First-principles data

Task: estimate the r2SCAN+rVV10 result for the ligand transfer F* + PCl3 → Cl* + PFCl2, which hands Cl to a top Li atom (originally bonded to 5 F) on (100) LiF (1.18 nm² cell) (remark: the saddle covers only part of the step).
Answer: interatomic Cl-Li distance in the activated complex (bond made by the reaction) 2.32 Å, interatomic P-F distance in the activated complex (bond made by the reaction) 1.76 Å, r(P-Cl) at the TS, bond broken 2.92 Å, F–Li separation at the saddle point (shortest of 5 bonds broken in the reaction) 2.25 Å, length of the longest of 5 scissile F-Li bonds in the transition-state geometry 2.87 Å and lower bound for the TS imaginary mode (magnitude) 61 cm-1